Calculated properties

Crystal & Symmetry & Functional & Volume [Å³ per atom] \\
\hline
tetragonal Cs$_{2}$Li$_{2}$Br$_{3}$Cl & P4mm, No. 99 & PBE & 33.5 \\